Within HSE06 hybrid DFT, a germanium dopant on a silicon site adjacent to a boron dopant on a carbon site in 4H-SiC (charge-state-specific ground-state geometry) (remark: not checked against measurements) is found to have a lowest eigenvalue of the elastic dipole tensor in charge state -1, with the Fermi level at the VBM (positive for lattice expansion) of 10.0 eV, an elastic dipole tensor, middle principal component, q = -1, E_F at VBM, positive if the defect expands the lattice of 10.6 eV and a highest principal component of the elastic dipole tensor, P_max (charge state -1, Fermi level at the valence band maximum, positive for expansion of the host) of 14.5 eV.
An yttrium dopant on an aluminum site adjacent to a silicon dopant on an aluminum site in alpha-Al2O3 (R-3c, rhombohedral) (charge-state-specific ground-state geometry) was studied in HSE06 hybrid DFT (remark: not checked against measurements), where its lowest eigenvalue of the elastic dipole tensor in charge state +1, with the Fermi level at the VBM (positive for lattice expansion) equals 14.0 eV, its elastic dipole tensor, middle principal component, q = +1, E_F at VBM, positive if the defect expands the lattice equals 16.5 eV and its highest principal component of the elastic dipole tensor, P_max (charge state +1, Fermi level at the valence band maximum, positive for expansion of the host) equals 16.5 eV.
Si on Zr's site next to Ta on Zr's site in monoclinic ZrO2 (P21/c) (in its lowest form at each charge) was studied in DD-r²SCAN (remark: not checked against measurements), where its lowest eigenvalue of the elastic dipole tensor in charge state +1, with the Fermi level at the VBM (positive for lattice expansion) equals -22.6 eV, its elastic dipole tensor, middle principal component, q = +1, E_F at VBM, positive if the defect expands the lattice equals -4.2 eV and its highest principal component of the elastic dipole tensor, P_max (charge state +1, Fermi level at the valence band maximum, positive for expansion of the host) equals -1.3 eV.
An yttrium dopant on a hafnium site adjacent to a magnesium dopant on a hafnium site in ordered Hf0.5Zr0.5O2 (Pc, monoclinic) (chemically ordered alloy, most stable configuration at every charge state) was studied in DD-r²SCAN (remark: not checked against measurements), where its lowest eigenvalue of the elastic dipole tensor in charge state -1, with the Fermi level at the VBM (positive for lattice expansion) equals -0.6 eV, its elastic dipole tensor, middle principal component, q = -1, E_F at VBM, positive if the defect expands the lattice equals 15.0 eV and its highest principal component of the elastic dipole tensor, P_max (charge state -1, Fermi level at the valence band maximum, positive for expansion of the host) equals 17.5 eV.